First-principles data

We ran r2SCAN meta-GGA on a substitutional vanadium impurity at the tantalum site in Rh3Nb2Ta (P4/mmm) (1 in 4) and found that its a-axis length is 2.846 angstrom, its unit-cell parameter c is 11.45 angstrom, its average distance from the dopant site to its 12 nearest neighbors is 2.752 angstrom and its relative change in volume per atom is -1.101 %.

When Mg2Ac2Ge2IBr (P2/m) is calculated with rev-vdW-DF2 (remark: doubtful), the me* is 0.50 m_0.